At the transition-state theory on HSE06-D3(BJ)//r2SCAN+rVV10 level, the reaction N-H* + MoO2Cl2 → N-MoO2Cl* + HCl at a full inhibitor layer of CF3C2H4SH (bound by CF3C2H4SH + NH2* → C3H4SF3* + NH3; 3.4 per nm²), less one molecule per cell, on amorphous Si3N4 with 4.3 NH2 and 4.3 NH per nm² (1.16 nm² cell, gas at 10 Pa) (remark: not checked against measurements; a lower path may exist; its edge-sharing tetrahedra may be unusually reactive; one patch of a glass that a learned potential made; the reference layer relaxed to a lower form; the slab has a lower form; with estimated vibrations) shows a log10 of the site-normalised net rate (s⁻¹) at 250 °C, parallel reactions not considered of -0.8, a log10 of the site-normalised net rate (s⁻¹) at 400 °C, parallel reactions not considered of -0.8 and a log10 of the site-normalised net rate (s⁻¹) at 550 °C, parallel reactions not considered of -0.8.
According to transition-state theory on optB88-vdW//r2SCAN+rVV10, the reaction Hf(NMe2)4 → C8H23HfN4* + H* (by C-H scission; Hf(NMe2)4 = tetrakis(dimethylamido)hafnium) at a full inhibitor layer of methanesulfonic acid (bound by MeSO3H → CH3SO3* + ½ H2; 5.7 per nm²), less one molecule per cell, on clean Ru(0001) (at a gas pressure of 10 Pa, in a 1.57 nm² simulation cell) (remark: not checked against measurements; a product has no bond to the surface, and might desorb; assumes that the H is carried off; the inhibitors move aside, over an unknown barrier; with estimated vibrations) has a log10 of the site-normalised net rate (s⁻¹) at 150 °C, parallel reactions not considered of 3.2, a log10 of the site-normalised net rate (s⁻¹) at 250 °C, parallel reactions not considered of 1.7 and a log10 of the site-normalised net rate (s⁻¹) at 350 °C, parallel reactions not considered of 0.4.
At the transition-state theory on HSE06-D3(BJ)//r2SCAN+rVV10 level, the reaction O-H* + Hf(MeCp)2Me2 → O-Hf(MeCp)2Me* + CH4 (Hf(MeCp)2Me2 = dimethylbis(methylcyclopentadienyl)hafnium) at a full inhibitor layer of butanethiol (bound by BuSH + OH* → C4H9S* + H2O; 3.3 per nm²), less one molecule per cell, on a-HfO2 with an OH site density of 6.7 sites/nm² (at a gas pressure of 10 Pa, in a 1.19 nm² simulation cell) (remark: not checked against measurements; one patch of a glass that a learned potential made; with estimated vibrations) shows a log10 of the site-normalised net rate (s⁻¹) at 150 °C, parallel reactions not considered of 3.1, a log10 of the site-normalised net rate (s⁻¹) at 250 °C, parallel reactions not considered of 2.0 and a log10 of the site-normalised net rate (s⁻¹) at 350 °C, parallel reactions not considered of 1.3.
According to transition-state theory on HSE06-D3(BJ)//r2SCAN+rVV10, the reaction O-H* + Ge2H6 → O-GeH3* + GeH4 on dried amorphous SiO2, with strained, exposed Si and 1.4 free OH per nm² (1.45 nm² cell, gas at 10 Pa) (remark: r2SCAN+rVV10 missed its lab check on sticking probabilities; one patch of a glass that a learned potential made; the slab has a lower form; with estimated vibrations) has a log10 of the site-normalised net rate (s⁻¹) at 150 °C, parallel reactions not considered of -20.3, a log10 of the site-normalised net rate (s⁻¹) at 250 °C, parallel reactions not considered of -16.6, a log10 of the site-normalised net rate (s⁻¹) at 350 °C, parallel reactions not considered of -14.0 and a log10 of the site-normalised net rate (s⁻¹) at 450 °C, parallel reactions not considered of -12.2.